Simulation summary

Task: estimate the r²SCAN + T-matrix and Boltzmann transport result for the Ca_C defect in 4H-silicon carbide (4H structure, off-center Ca_C(h) with charge +2, phonon scattering by carriers excluded, direction-averaged) (remark: this method missed its lab check on dopants that give free carriers; the defect's scattering is probably a little low; may not be converged in the phonon mesh; rough, as its electronic state depends on the k-points).
Answer: kL (300 K, defect conc. 1e17 cm⁻³) 425 W m-1 K-1, 300 K lattice thermal conductivity at a defect density of 1E18 cm-3 398 W m-1 K-1, lattice thermal conductivity at room temperature for a defect concentration of 1 × 10¹⁹ cm⁻³ 296 W m-1 K-1 and phonon thermal conductivity at room temperature and a defect density of 1 × 10²⁰ cm⁻³ 144 W m-1 K-1